Computed values

When zinc- and tin-codoped wurtzite AlN, with 25% and 25% of cation sites occupied, respectively (stress-free, one quasi-random Al24Zn12Sn12N48 cell) is calculated with r2SCAN+rVV10, the average QTAIM atomic charge of Al is 2.49 e, the average QTAIM atomic charge of Zn is 1.11 e, the average QTAIM atomic charge of Sn is 2.02 e and the average QTAIM atomic charge of N is -2.03 e.
We ran r2SCAN+rVV10 on 6.25 cat.% Al + 6.25 cat.% Y co-doped tetragonal HfO2 (P42/nmc) with compensating O vacancies on 3.12% of O sites (stress-free, one quasi-random Hf28Al2Y2O62 cell) (remark: the tetragonal cell is distorted, and is tetragonal only on average) and found that its average QTAIM atomic charge of Al is 2.58 e, its average QTAIM atomic charge of Hf is 2.73 e, its average QTAIM atomic charge of Y is 2.26 e and its average QTAIM atomic charge of O is -1.39 e.
When AlN:Zn,Zr (4.17 and 4.17 cat%, respectively), layered hexagonal structure with the layers fixed flat (stress-free, one quasi-random Al44Zn2Zr2N48 cell) is calculated with r2SCAN+rVV10, the average QTAIM atomic charge of Al is 2.52 e, the average QTAIM atomic charge of Zn is 1.15 e, the average QTAIM atomic charge of Zr is 2.33 e and the average QTAIM atomic charge of N is -2.46 e.
When the antipolar Pbca phase of ZrO2 with Al substituted on 6.25% of the cation sites and 1.56% of the O sites vacant for charge compensation (clamped to the polar phase's (111) plane at 0% biaxial strain, in its own lowest orientation, one quasi-random Zr30Al2O63 cell) is calculated with r2SCAN+rVV10, the average QTAIM atomic charge of Al is 2.59 e, the average QTAIM atomic charge of Zr is 2.69 e and the average QTAIM atomic charge of O is -1.36 e.
When tetragonal (P42/nmc) ZrO2 with Al on 3.12% of the cation sites, Y on 3.12% of the cation sites and compensating vacancies on 1.56% of the O sites (stress-free, one quasi-random Zr30AlYO63 cell) is calculated with r2SCAN+rVV10, the average QTAIM atomic charge of Al is 2.59 e, the average QTAIM atomic charge of Zr is 2.69 e, the average QTAIM atomic charge of Y is 2.26 e and the average QTAIM atomic charge of O is -1.36 e.
We ran r2SCAN+rVV10 on HfO2 in the antipolar Pbca structure, dual-substituted on the cation sublattice with 12.5% Al and 12.5% Nb (stress-free, one quasi-random Hf24Al4Nb4O64 cell) and found that its average QTAIM atomic charge of Al is 2.60 e, its average QTAIM atomic charge of Hf is 2.73 e, its average QTAIM atomic charge of Nb is 2.88 e and its average QTAIM atomic charge of O is -1.36 e.
We ran r2SCAN+rVV10 on polar orthorhombic (Pca21) Hf0.5Zr0.5O2 with Al on 6.25% of the cation sites and compensating vacancies on 1.56% of the O sites ((111) film at -1% biaxial strain, one quasi-random Hf15Zr15Al2O63 cell) and found that its average QTAIM atomic charge of Al is 2.59 e, its average QTAIM atomic charge of Hf is 2.73 e, its average QTAIM atomic charge of Zr is 2.69 e and its average QTAIM atomic charge of O is -1.37 e.
When calcium- and titanium-codoped wurtzite AlN, with 8.33% and 8.33% of cation sites occupied, respectively ((0001) film at -2% biaxial strain, one quasi-random Al40Ca4Ti4N48 cell) is calculated with r2SCAN+rVV10, the average QTAIM atomic charge of Al is 2.50 e, the average QTAIM atomic charge of Ca is 1.42 e, the average QTAIM atomic charge of Ti is 2.04 e and the average QTAIM atomic charge of N is -2.37 e.
When wurtzite AlN with 8.33% Y on the cation sublattice ((0001) film at +3% biaxial strain, one quasi-random Al44Y4N48 cell) is calculated with r2SCAN+rVV10, the average QTAIM atomic charge of Al is 2.49 e, the average QTAIM atomic charge of Y is 2.00 e and the average QTAIM atomic charge of N is -2.45 e.
We ran r2SCAN+rVV10 on (Al, Gd)-codoped ZrO2 in the antipolar Pbca structure (6.25% and 6.25% cation substitution, respectively, with compensating vacancies at 3.12% of O sites) (stress-free, one quasi-random Zr28Al2Gd2O62 cell) and found that its average QTAIM atomic charge of Al is 2.60 e, its average QTAIM atomic charge of Zr is 2.68 e, its average QTAIM atomic charge of Gd is 2.21 e and its average QTAIM atomic charge of O is -1.36 e.
We ran r2SCAN+rVV10 on AlN, layered hexagonal, buckling suppressed by constraint, In dopant on 4.17% of cation sites (stress-free, one quasi-random Al46In2N48 cell) and found that its average QTAIM atomic charge of Al is 2.53 e, its average QTAIM atomic charge of In is 1.67 e and its average QTAIM atomic charge of N is -2.49 e.
When zinc- and hafnium-codoped wurtzite AlN, with 8.33% and 8.33% of cation sites occupied, respectively ((0001) film at -1% biaxial strain, one quasi-random Al40Zn4Hf4N48 cell) is calculated with r2SCAN+rVV10, the average QTAIM atomic charge of Al is 2.50 e, the average QTAIM atomic charge of Zn is 1.09 e, the average QTAIM atomic charge of Hf is 2.32 e and the average QTAIM atomic charge of N is -2.37 e.
We ran r2SCAN+rVV10 on wurtzite AlN with 50% In on the cation sublattice (stress-free, one quasi-random Al24In24N48 cell) and found that its average QTAIM atomic charge of Al is 2.49 e, its average QTAIM atomic charge of In is 1.55 e and its average QTAIM atomic charge of N is -2.02 e.
We ran r2SCAN+rVV10 on wurtzite AlN with 8.33% In on the cation sublattice ((0001) film at -1% biaxial strain, one quasi-random Al44In4N48 cell) and found that its average QTAIM atomic charge of Al is 2.50 e, its average QTAIM atomic charge of In is 1.55 e and its average QTAIM atomic charge of N is -2.42 e.
When B1-phase AlN with Lu occupying 41.7% of cation sites (stress-free, one quasi-random Al28Lu20N48 cell) is calculated with r2SCAN+rVV10, the average QTAIM atomic charge of Al is 2.50 e, the average QTAIM atomic charge of Lu is 1.95 e and the average QTAIM atomic charge of N is -2.27 e.
When polar orthorhombic (Pca21) ZrO2 with Al on 6.25% of the cation sites, Y on 6.25% of the cation sites and compensating vacancies on 3.12% of the O sites (stress-free, one quasi-random Zr28Al2Y2O62 cell) is calculated with r2SCAN+rVV10 (remark: a more distorted form of the stress-free polar phase is lower), the average QTAIM atomic charge of Al is 2.59 e, the average QTAIM atomic charge of Zr is 2.68 e, the average QTAIM atomic charge of Y is 2.23 e and the average QTAIM atomic charge of O is -1.37 e.
We ran r2SCAN+rVV10 on Al0.75Sc0.25N, layered hexagonal, buckling suppressed by constraint, B dopant on 8.33% of cation sites (clamped to the wurtzite phase's (0001) plane at -2% biaxial strain, one quasi-random Al32Sc12B4N48 cell) and found that its average QTAIM atomic charge of Al is 2.51 e, its average QTAIM atomic charge of B is 2.28 e, its average QTAIM atomic charge of Sc is 1.86 e and its average QTAIM atomic charge of N is -2.33 e.
We ran r2SCAN+rVV10 on Al-doped polar orthorhombic HfO2 (Pca2₁) with Al on 6.25% of cation sites and charge-compensating vacancies on 1.56% of O sites ((001) film at -2% biaxial strain, one quasi-random Hf30Al2O63 cell) and found that its average QTAIM atomic charge of Al is 2.60 e, its average QTAIM atomic charge of Hf is 2.72 e and its average QTAIM atomic charge of O is -1.38 e.
We ran r2SCAN+rVV10 on layered hexagonal (held flat) Al0.75Sc0.25N with Zr on 12.5% of the cation sites and compensating vacancies on 4.17% of the cation sites (stress-free, one quasi-random Al28Sc12Zr6N48 cell) and found that its average QTAIM atomic charge of Al is 2.51 e, its average QTAIM atomic charge of Zr is 2.31 e, its average QTAIM atomic charge of Sc is 1.89 e and its average QTAIM atomic charge of N is -2.22 e.
We ran r2SCAN+rVV10 on sphalerite-type AlN with B occupying 16.7% of the cation sublattice (stress-free, one quasi-random Al40B8N48 cell) and found that its average QTAIM atomic charge of Al is 2.49 e, its average QTAIM atomic charge of B is 2.18 e and its average QTAIM atomic charge of N is -2.44 e.
When AlN:Mg,Zr (25 and 25 cat%, respectively), layered hexagonal structure with the layers fixed flat (stress-free, one quasi-random Al24Mg12Zr12N48 cell) is calculated with r2SCAN+rVV10, the average QTAIM atomic charge of Al is 2.51 e, the average QTAIM atomic charge of Mg is 1.70 e, the average QTAIM atomic charge of Zr is 2.30 e and the average QTAIM atomic charge of N is -2.25 e.
When beryllium- and hafnium-codoped wurtzite AlN, with 16.7% and 16.7% of cation sites occupied, respectively (stress-free, one quasi-random Al32Be8Hf8N48 cell) is calculated with r2SCAN+rVV10, the average QTAIM atomic charge of Al is 2.50 e, the average QTAIM atomic charge of Be is 1.73 e, the average QTAIM atomic charge of Hf is 2.33 e and the average QTAIM atomic charge of N is -2.34 e.
We ran r2SCAN+rVV10 on AlN:Ca,Si (8.33 and 8.33 cat%, respectively), layered hexagonal structure with the layers fixed flat (clamped to the wurtzite phase's (0001) plane at +2% biaxial strain, one quasi-random Al40Ca4Si4N48 cell) and found that its average QTAIM atomic charge of Al is 2.52 e, its average QTAIM atomic charge of Ca is 1.35 e, its average QTAIM atomic charge of Si is 3.16 e and its average QTAIM atomic charge of N is -2.48 e.
When hexagonal wurtzite Al0.67Sc0.33N with a cation-site Mg fraction of 8.33% and an anion-site O fraction of 8.33% (stress-free, one quasi-random Al28Sc16Mg4N44O4 cell) is calculated with r2SCAN+rVV10, the average QTAIM atomic charge of Al is 2.49 e, the average QTAIM atomic charge of Sc is 1.90 e, the average QTAIM atomic charge of Mg is 1.71 e, the average QTAIM atomic charge of N is -2.29 e and the average QTAIM atomic charge of O is -1.56 e.